Computed values

Formula & System & Method & Remark & Result \\
\hline
bare NiSi (010) substrate (Pnma axes, b < a, c) & surface Ni atom (bonded to 4 Si, and to N of the adsorbate; 0.1 Å above the adsorbate-free surface's top heavy atom) beside intact adsorbed benzotriazole, coverage 0.89 × 10¹⁴ cm⁻² & PBEsol ΔSCF on r²SCAN+rVV10 geometries & its lab check passed, but had no case like this; the thin slab distorts; the surface is metastable, as it has a lower form; its calibration, in a metal, may not carry over & nickel 2p3/2 electron binding energy below the Fermi level after calibration against a single experimental peak 852.89 eV \\
clean (110) surface of NiAl & surface Ni atom (bonded to 6 Al and 4 Ni, and to Cl of the adsorbate; 0.2 Å below the adsorbate-free surface's top heavy atom; one of 2 alike) beside reacted SiCl4 (split into Cl3Si (on Al and Ni) and Cl (on Al and Ni)), coverage 1.08 × 10¹⁴ cm⁻² & r²SCAN ΔSCF on r²SCAN+rVV10 geometries & its lab check passed, but had no case like this; other products may be lower & nickel 2p3/2 electron binding energy below the Fermi level after calibration against a single experimental peak 852.45 eV; ΔE$_{B}$(Ni 2p3/2) relative to the substrate line -0.42 eV; initial-state contribution to the substrate-referenced nickel 2p3/2 binding-energy shift -0.37 eV; final-state component of the Ni 2p3/2 CLS (referenced to the substrate line) -0.05 eV \\